Calculated properties

At the HSE06 level, an O-on-C substitution (O(C)) in 3C-silicon carbide in F-43m (N↑ − N↓ equivalent to 0 μB at q = +2 and 1 μB at q = +1) shows a mass-weighted atomic displacement between the relaxed +2 and +1 charge states of 0.22 amu^½ Å and a max. atomic displacement, +2/+1 of 0.01 Å.